First-principles data

| formula | space group | system | functional | result |
|---|---|---|---|---|
| Nb3Ag | P4/nmm | - | PET-OMat-S (machine-learned potential) | bulk elastic modulus 144 GPa |
| Zn8Te3Se5 | Cm | - | DFT-HSE06 | calculated electronic band gap 1.83 eV |
| silver(II) hexafluoroantimonate | P-1 | +0.8% biaxial strain in the (001) plane | r2SCAN+D3(BJ) | strain-induced change in total energy 0.150 meV atom⁻¹; mean biaxial stress (tension positive) 0.278 GPa |
| CoPd | Pmma | - | DFT (LDA) | volume 12.3 Å^3/atom |